DFT results

YZr2Pb (Cmcm) by r2SCAN -> Fermi-level density of states g(E_F) in the presence of SOC 0.45 per eV per atom
Sr₂PdPtBi₄ intermetallic (#38) by r2SCAN+rVV10 -> Fermi-level density of states g(E_F) in the presence of SOC 0.36 per eV per atom
Ta5Cu (Cmmm) by r2SCAN -> Fermi-level density of states g(E_F) in the presence of SOC 1.04 per eV per atom, cohesive energy including spin-orbit coupling 6.81 eV atom⁻¹
Ca₂Au₂In₃ intermetallic (#12) by r2SCAN -> Fermi-level density of states g(E_F) in the presence of SOC 0.49 per eV per atom
PtCu₆ intermetallic (#166) by r2SCAN -> Fermi-level density of states g(E_F) in the presence of SOC 0.31 per eV per atom, cohesive energy including spin-orbit coupling 4.11 eV atom⁻¹
Y₃IrAu₂In₃ intermetallic (#189) by r2SCAN -> Fermi-level density of states g(E_F) in the presence of SOC 0.62 per eV per atom
V3FeIr6 (P21/m) by r2SCAN -> Fermi-level density of states g(E_F) in the presence of SOC 0.59 per eV per atom, cohesive energy including spin-orbit coupling 6.15 eV atom⁻¹
Bi₂ZrF₁₁ (bismuth zirconium fluoride) (#72) by r2SCAN -> Fermi-level density of states g(E_F) in the presence of SOC 0.22 per eV per atom